Q: What does LDA give for B2 AlIr?
A: The depth of absorption at 30.4 nm by TDDFT is 23.2 nm, the depth of absorption at 58.4 nm by TDDFT is 7.2 nm, the reflectance at 30.4 nm by TDDFT is 1.04 % and the reflectance at 58.4 nm by TDDFT is 25.2 %.